RPBE ΔSCF on r2SCAN+rVV10 geometries gives a surface Cu atom (bonded to 9 Cu, and to Cl of the adsorbate; 0.2 Å above the adsorbate-free surface's top heavy atom; one of 2 alike) beside intact adsorbed ZnCl2 on bare Cu(111) surface (adsorbed at a surface density of 1.14 × 10¹⁴ per cm²) (remark: its lab check passed, but had no case like this; at best metastable, as a reacted form is lower) a Cu 2p3/2 binding energy (referenced to the Fermi level, calibrated to one measured line) of 932.48 eV and a XPS chemical shift of Cu 2p3/2 from the substrate component of -0.33 eV.